Relaxed structures from a DFT study of V on Si's site at the C core of the Lomer edge dislocation in SiC (F-43m)

They can include metastable forms and reference structures, such as a clean host or a free molecule. Learned potentials proposed many of the starting structures, and made any amorphous part.

The defect in the dipole's cell (C280Si279V, charge +1), relaxed in r2SCAN:
560
Lattice="15.3561 -15.482 -1.5404 15.3562 15.482 1.5401 0 0 12.3218" pbc="T T T"
Si 15.312 -13.81 -0.001
C 16.964 -12.718 -0.001
C 13.946 -12.58 -0.001
Si 15.754 -9.385 -0.001
Si 18.829 -9.44 -0.001
Si 12.742 -9.307 -0.001
Si 9.736 -9.206 -0.001
C 20.431 -8.354 -0.001
C 14.279 -8.26 -0.001
C 17.316 -8.299 -0.001
C 8.194 -8.199 -0.001
C 11.273 -8.204 -0.001
Si 6.649 -5.16 -0.001
Si 9.725 -5.157 -0.001
Si 12.734 -5.067 -0.001
Si 15.731 -4.985 -0.001
Si 18.818 -4.948 -0.001
Si 21.959 -4.886 -0.002
Si 25.115 -4.887 -0.001
C 8.186 -4.174 -0.001
C 5.177 -4.057 -0.001
C 11.196 -4.056 -0.001
C 14.164 -3.904 -0.001
C 17.215 -3.858 -0.001
C 20.337 -3.792 -0.001
C 26.744 -3.795 -0.002
C 23.537 -3.7 -0.002
Si 7.035 -1.037 -0.001
Si 9.336 -1.036 -0.001
Si 4.174 -0.676 -0.001
Si 12.198 -0.675 -0.001
Si 1.121 -0.581 0.001
Si 15.251 -0.581 -0.001
Si 18.355 -0.515 -0.001
Si 28.734 -0.525 0
Si 21.545 -0.368 -0.002
Si 25.493 -0.406 -0.015
C 15.052 -14.898 1.536
Si 17.127 -11.624 1.543
C 18.759 -10.559 1.539
C 15.676 -10.473 1.547
C 12.685 -10.363 1.542
Si 8.19 -7.182 1.538
Si 11.273 -7.18 1.54
Si 14.288 -7.189 1.54
Si 17.326 -7.188 1.54
Si 20.433 -7.205 1.539
Si 23.541 -7.212 1.539
C 6.642 -6.177 1.539
C 9.734 -6.174 1.539
C 12.778 -6.115 1.54
C 15.788 -6.079 1.54
C 18.867 -6.073 1.539
C 21.985 -6.039 1.539
Si 8.186 -3.171 1.539
Si 5.249 -3.015 1.539
Si 11.123 -3.013 1.539
Si 14.04 -2.818 1.539
Si 17.095 -2.757 1.539
Si 20.251 -2.669 1.539
Si 26.819 -2.679 1.539
Si 23.525 -2.553 1.539
C 6.769 -2.046 1.539
C 9.602 -2.046 1.539
C 3.925 -1.757 1.54
C 12.445 -1.756 1.539
C 15.465 -1.669 1.539
C 18.559 -1.611 1.539
C 28.519 -1.612 1.539
C 21.769 -1.483 1.539
C 25.299 -1.497 1.539
Si 6.231 1.436 1.539
Si 10.143 1.435 1.54
Si 3.045 1.599 1.54
Si 13.331 1.598 1.539
Si 16.423 1.662 1.539
V 27.7 1.692 1.539
Si 19.448 1.757 1.539
Si 24.848 2.024 1.539
Si 22.268 2.083 1.539
C 8.183 2.409 1.539
C 4.773 2.656 1.539
C 11.597 2.655 1.539
C 14.767 2.757 1.539
C 17.825 2.828 1.539
C 20.718 3.047 1.539
C 26.432 3.033 1.539
C 23.59 3.304 1.539
Si 6.621 5.943 1.539
Si 9.752 5.942 1.539
Si 12.905 6.037 1.539
Si 15.986 6.083 1.539
Si 18.997 6.162 1.539
Si 22.008 6.272 1.539
C 8.186 7.108 1.539
C 11.299 7.127 1.539
C 14.419 7.176 1.539
C 17.457 7.217 1.539
C 20.466 7.272 1.539
Si 18.997 10.411 1.54
Si 12.909 10.528 1.539
Si 16 10.492 1.54
C 14.513 11.623 1.54
C 17.565 11.577 1.54
Si 14.093 -11.533 1.557
Si 15.316 -13.815 3.084
C 16.966 -12.723 3.079
C 13.917 -12.646 3.08
Si 15.754 -9.384 3.086
Si 18.828 -9.44 3.081
Si 12.741 -9.306 3.087
Si 9.733 -9.206 3.082
C 20.431 -8.354 3.08
C 14.279 -8.258 3.082
C 17.317 -8.298 3.082
C 8.191 -8.198 3.077
C 11.271 -8.204 3.08
Si 6.649 -5.16 3.079
Si 9.725 -5.157 3.08
Si 12.734 -5.067 3.08
Si 15.731 -4.984 3.08
Si 18.818 -4.947 3.08
Si 21.959 -4.886 3.08
Si 25.115 -4.887 3.08
C 8.186 -4.174 3.079
C 5.177 -4.058 3.079
C 11.196 -4.056 3.079
C 14.164 -3.903 3.08
C 17.215 -3.858 3.08
C 20.337 -3.792 3.08
C 26.744 -3.795 3.08
C 23.537 -3.7 3.081
Si 7.035 -1.037 3.08
Si 9.336 -1.036 3.08
Si 4.174 -0.676 3.08
Si 12.198 -0.675 3.08
Si 1.121 -0.581 3.078
Si 15.251 -0.581 3.079
Si 18.355 -0.515 3.079
Si 28.734 -0.525 3.078
Si 21.545 -0.368 3.08
Si 25.493 -0.407 3.093
C 5.891 0.378 3.08
C 10.478 0.378 3.08
C 2.79 0.517 3.079
C 13.578 0.516 3.08
C 16.667 0.576 3.08
C 27.263 0.638 3.12
C 19.765 0.671 3.08
C 24.355 1.048 3.087
C 22.723 1.066 3.08
Si 8.186 3.575 3.08
Si 4.907 3.761 3.08
Si 11.469 3.76 3.08
Si 14.611 3.849 3.08
Si 17.662 3.917 3.08
Si 20.614 4.098 3.08
Si 26.502 4.11 3.109
Si 23.555 4.279 3.081
C 6.594 4.782 3.08
C 9.778 4.781 3.08
C 12.973 4.92 3.08
C 16.071 4.991 3.08
C 19.06 5.106 3.079
C 22.025 5.261 3.076
C 25.087 5.26 3.076
Si 11.295 8.274 3.08
Si 14.407 8.286 3.08
Si 17.445 8.285 3.079
Si 20.461 8.295 3.079
C 9.74 9.443 3.08
C 12.863 9.405 3.08
C 15.943 9.4 3.08
C 18.954 9.363 3.079
Si 14.635 12.719 3.08
Si 17.689 12.661 3.08
C 16.26 13.814 3.08
C 15.066 -14.904 4.62
Si 14.078 -11.555 4.625
Si 17.124 -11.628 4.621
C 18.758 -10.56 4.62
C 15.665 -10.485 4.621
C 12.677 -10.371 4.62
Si 8.188 -7.182 4.619
Si 11.271 -7.18 4.621
Si 14.287 -7.188 4.622
Si 17.326 -7.187 4.621
Si 20.432 -7.205 4.62
Si 23.541 -7.212 4.62
C 6.641 -6.177 4.619
C 9.733 -6.174 4.62
C 12.777 -6.114 4.62
C 15.788 -6.078 4.62
C 18.867 -6.073 4.621
C 21.986 -6.039 4.62
Si 8.186 -3.172 4.62
Si 5.25 -3.015 4.62
Si 11.123 -3.013 4.62
Si 14.04 -2.818 4.62
Si 17.095 -2.756 4.62
Si 20.252 -2.668 4.62
Si 26.822 -2.678 4.622
Si 23.528 -2.551 4.624
C 6.769 -2.046 4.62
C 9.602 -2.046 4.62
C 3.926 -1.757 4.62
C 12.445 -1.756 4.62
C 15.465 -1.668 4.62
C 18.559 -1.611 4.62
C 28.521 -1.608 4.621
C 21.77 -1.483 4.62
C 25.3 -1.5 4.63
Si 6.233 1.436 4.62
Si 10.142 1.435 4.62
Si 3.048 1.599 4.621
Si 13.329 1.598 4.62
Si 16.419 1.662 4.62
Si 19.439 1.757 4.62
Si 27.654 1.772 4.643
Si 22.254 2.084 4.622
Si 24.831 2.076 4.624
C 8.184 2.408 4.62
C 4.776 2.655 4.62
C 11.596 2.655 4.62
C 14.765 2.757 4.62
C 17.818 2.829 4.62
C 20.703 3.047 4.62
C 26.385 3.046 4.625
C 23.549 3.316 4.62
Si 6.621 5.943 4.62
Si 9.752 5.942 4.62
Si 12.904 6.037 4.62
Si 15.986 6.083 4.62
Si 18.996 6.162 4.619
Si 22.006 6.271 4.618
C 8.186 7.108 4.62
C 11.299 7.127 4.62
C 14.419 7.176 4.62
C 17.457 7.217 4.619
C 20.465 7.272 4.618
Si 18.997 10.41 4.619
Si 12.909 10.528 4.62
Si 16 10.492 4.62
C 14.513 11.623 4.62
C 17.565 11.577 4.619
Si 15.318 -13.816 6.16
C 16.968 -12.723 6.16
C 13.919 -12.649 6.16
Si 15.749 -9.39 6.16
Si 18.827 -9.441 6.16
Si 12.738 -9.312 6.16
Si 9.728 -9.203 6.16
C 20.43 -8.354 6.16
C 14.277 -8.26 6.16
C 17.314 -8.301 6.16
C 8.188 -8.195 6.16
C 11.27 -8.205 6.16
Si 6.649 -5.161 6.16
Si 9.724 -5.158 6.16
Si 12.734 -5.066 6.16
Si 15.731 -4.984 6.16
Si 18.819 -4.947 6.16
Si 21.961 -4.886 6.161
Si 25.117 -4.886 6.161
C 8.186 -4.175 6.16
C 5.177 -4.058 6.16
C 11.195 -4.056 6.16
C 14.164 -3.903 6.16
C 17.215 -3.858 6.16
C 20.338 -3.791 6.16
C 26.747 -3.795 6.161
C 23.538 -3.7 6.162
Si 7.037 -1.037 6.16
Si 9.336 -1.037 6.16
Si 4.177 -0.676 6.16
Si 12.198 -0.675 6.16
Si 1.127 -0.581 6.161
Si 15.25 -0.581 6.16
Si 18.354 -0.515 6.16
Si 28.737 -0.515 6.164
Si 21.548 -0.367 6.161
Si 25.53 -0.375 6.163
C 5.894 0.378 6.16
C 10.478 0.378 6.16
C 2.796 0.516 6.16
C 13.577 0.516 6.16
C 16.666 0.576 6.16
C 19.763 0.672 6.16
C 27.33 0.672 6.165
C 22.726 1.066 6.16
C 24.363 1.062 6.162
Si 8.186 3.575 6.16
Si 4.906 3.761 6.16
Si 11.469 3.76 6.16
Si 14.609 3.849 6.16
Si 17.659 3.917 6.16
Si 20.609 4.099 6.161
Si 26.478 4.106 6.167
Si 23.544 4.285 6.161
C 6.594 4.782 6.16
C 9.778 4.781 6.16
C 12.972 4.92 6.16
C 16.069 4.992 6.16
C 19.055 5.107 6.16
C 22.016 5.267 6.159
C 25.074 5.269 6.16
Si 11.295 8.274 6.16
Si 14.407 8.287 6.16
Si 17.445 8.285 6.16
Si 20.46 8.294 6.159
C 9.741 9.443 6.16
C 12.863 9.405 6.16
C 15.943 9.4 6.16
C 18.954 9.363 6.159
Si 14.636 12.722 6.159
Si 17.69 12.662 6.159
C 16.262 13.816 6.158
C 15.066 -14.904 7.701
Si 14.078 -11.555 7.696
Si 17.124 -11.628 7.699
C 18.758 -10.56 7.7
C 15.665 -10.485 7.699
C 12.677 -10.371 7.7
Si 8.188 -7.182 7.701
Si 11.272 -7.18 7.699
Si 14.288 -7.188 7.699
Si 17.326 -7.187 7.699
Si 20.432 -7.206 7.7
Si 23.541 -7.212 7.7
C 6.641 -6.177 7.702
C 9.733 -6.174 7.701
C 12.777 -6.114 7.7
C 15.788 -6.078 7.7
C 18.867 -6.073 7.7
C 21.985 -6.04 7.7
Si 8.186 -3.172 7.7
Si 5.25 -3.015 7.7
Si 11.123 -3.013 7.7
Si 14.04 -2.818 7.7
Si 17.095 -2.756 7.7
Si 20.253 -2.668 7.7
Si 26.83 -2.672 7.7
Si 23.534 -2.545 7.7
C 6.77 -2.046 7.7
C 9.602 -2.046 7.7
C 3.928 -1.757 7.7
C 12.445 -1.756 7.7
C 15.465 -1.669 7.7
C 18.56 -1.611 7.7
C 28.527 -1.612 7.7
C 21.771 -1.482 7.7
C 25.316 -1.486 7.7
Si 6.234 1.436 7.7
Si 10.142 1.435 7.7
Si 3.049 1.599 7.7
Si 13.329 1.598 7.7
Si 16.418 1.662 7.7
Si 19.439 1.757 7.7
Si 27.655 1.765 7.7
Si 22.254 2.084 7.7
Si 24.833 2.082 7.7
C 8.184 2.408 7.7
C 4.777 2.655 7.7
C 11.596 2.655 7.7
C 14.764 2.757 7.7
C 17.817 2.829 7.7
C 20.703 3.047 7.7
C 26.388 3.047 7.7
C 23.547 3.319 7.7
Si 6.62 5.943 7.7
Si 9.752 5.942 7.7
Si 12.904 6.037 7.7
Si 15.985 6.084 7.7
Si 18.994 6.163 7.7
Si 22.003 6.274 7.7
C 8.186 7.108 7.7
C 11.299 7.127 7.7
C 14.418 7.177 7.7
C 17.455 7.218 7.7
C 20.462 7.274 7.7
Si 18.997 10.41 7.7
Si 12.91 10.529 7.7
Si 16 10.493 7.7
C 14.514 11.624 7.699
C 17.565 11.577 7.7
Si 15.316 -13.815 9.236
C 16.966 -12.723 9.241
C 13.917 -12.646 9.24
Si 15.754 -9.384 9.234
Si 18.828 -9.44 9.239
Si 12.741 -9.306 9.233
Si 9.733 -9.206 9.238
C 20.431 -8.354 9.24
C 14.279 -8.258 9.238
C 17.317 -8.298 9.238
C 8.191 -8.198 9.243
C 11.271 -8.204 9.24
Si 6.649 -5.16 9.241
Si 9.725 -5.157 9.241
Si 12.734 -5.067 9.24
Si 15.731 -4.984 9.24
Si 18.819 -4.947 9.24
Si 21.961 -4.886 9.239
Si 25.117 -4.886 9.24
C 8.186 -4.174 9.241
C 5.177 -4.058 9.241
C 11.196 -4.056 9.241
C 14.164 -3.903 9.24
C 17.215 -3.858 9.24
C 20.338 -3.792 9.24
C 26.747 -3.795 9.239
C 23.538 -3.7 9.238
Si 7.037 -1.037 9.24
Si 9.337 -1.037 9.241
Si 4.177 -0.676 9.24
Si 12.198 -0.675 9.241
Si 1.127 -0.581 9.24
Si 15.25 -0.581 9.24
Si 18.354 -0.515 9.24
Si 28.737 -0.515 9.236
Si 21.548 -0.367 9.24
Si 25.53 -0.375 9.237
C 5.894 0.378 9.241
C 10.478 0.378 9.241
C 2.796 0.516 9.241
C 13.578 0.516 9.241
C 16.666 0.576 9.241
C 19.763 0.672 9.24
C 27.33 0.672 9.236
C 22.726 1.066 9.24
C 24.363 1.062 9.239
Si 8.186 3.575 9.241
Si 4.906 3.761 9.24
Si 11.469 3.76 9.241
Si 14.609 3.849 9.241
Si 17.659 3.917 9.24
Si 20.609 4.099 9.24
Si 26.478 4.106 9.233
Si 23.544 4.285 9.24
C 6.594 4.782 9.241
C 9.778 4.781 9.241
C 12.972 4.92 9.241
C 16.069 4.992 9.241
C 19.056 5.107 9.241
C 22.016 5.267 9.241
C 25.074 5.269 9.24
Si 11.296 8.274 9.241
Si 14.407 8.287 9.241
Si 17.445 8.286 9.241
Si 20.46 8.295 9.241
C 9.741 9.443 9.241
C 12.864 9.405 9.241
C 15.943 9.401 9.241
C 18.954 9.364 9.241
Si 14.637 12.723 9.241
Si 17.691 12.661 9.24
C 16.266 13.814 9.24
C 15.052 -14.898 10.784
Si 17.127 -11.624 10.777
Si 14.093 -11.533 10.763
C 18.759 -10.559 10.781
C 15.676 -10.473 10.773
C 12.685 -10.364 10.778
Si 8.19 -7.181 10.782
Si 11.273 -7.18 10.78
Si 14.288 -7.189 10.78
Si 17.326 -7.188 10.78
Si 20.433 -7.205 10.78
Si 23.541 -7.212 10.78
C 6.642 -6.177 10.782
C 9.734 -6.174 10.781
C 12.778 -6.115 10.781
C 15.788 -6.079 10.78
C 18.867 -6.073 10.78
C 21.986 -6.039 10.78
Si 8.186 -3.171 10.781
Si 5.25 -3.015 10.781
Si 11.123 -3.013 10.781
Si 14.04 -2.818 10.781
Si 17.095 -2.757 10.781
Si 20.252 -2.668 10.78
Si 26.822 -2.678 10.778
Si 23.528 -2.551 10.776
C 6.769 -2.046 10.781
C 9.602 -2.046 10.781
C 3.926 -1.757 10.781
C 12.445 -1.756 10.781
C 15.465 -1.669 10.781
C 18.559 -1.611 10.781
C 28.521 -1.608 10.779
C 21.77 -1.483 10.78
C 25.3 -1.5 10.77
Si 6.233 1.436 10.781
Si 10.142 1.435 10.781
Si 3.048 1.599 10.78
Si 13.329 1.598 10.781
Si 16.419 1.662 10.781
Si 19.439 1.757 10.78
Si 27.654 1.772 10.757
Si 22.254 2.084 10.779
Si 24.831 2.076 10.776
C 8.184 2.408 10.781
C 4.776 2.655 10.781
C 11.597 2.655 10.781
C 14.765 2.757 10.781
C 17.818 2.829 10.781
C 20.703 3.047 10.78
C 26.385 3.046 10.775
C 23.549 3.316 10.78
Si 6.621 5.943 10.781
Si 9.752 5.942 10.781
Si 12.905 6.037 10.781
Si 15.986 6.084 10.781
Si 18.996 6.162 10.781
Si 22.006 6.271 10.782
C 8.186 7.108 10.781
C 11.299 7.127 10.781
C 14.419 7.176 10.781
C 17.456 7.217 10.781
C 20.465 7.272 10.782
Si 18.997 10.411 10.781
Si 12.91 10.529 10.781
Si 16 10.493 10.782
C 14.514 11.624 10.782
C 17.565 11.578 10.782
C 5.891 0.378 12.321
C 10.478 0.378 12.321
C 2.79 0.517 12.322
C 13.578 0.516 12.321
C 16.667 0.576 12.321
C 27.263 0.638 12.28
C 19.765 0.671 12.321
C 24.355 1.048 12.313
C 22.723 1.066 12.32
Si 8.186 3.575 12.321
Si 4.907 3.761 12.321
Si 11.469 3.76 12.321
Si 14.611 3.849 12.321
Si 17.662 3.917 12.321
Si 20.614 4.098 12.32
Si 26.502 4.11 12.291
Si 23.555 4.279 12.32
C 6.594 4.782 12.321
C 9.778 4.781 12.321
C 12.973 4.92 12.321
C 16.071 4.991 12.321
C 19.06 5.106 12.321
C 22.025 5.261 12.324
C 25.087 5.26 12.324
Si 11.295 8.274 12.321
Si 14.407 8.287 12.321
Si 17.445 8.285 12.321
Si 20.461 8.295 12.322
C 9.741 9.443 12.321
C 12.864 9.405 12.321
C 15.943 9.4 12.321
C 18.955 9.364 12.321
Si 14.636 12.722 12.322
Si 17.69 12.662 12.322
C 16.262 13.816 12.323
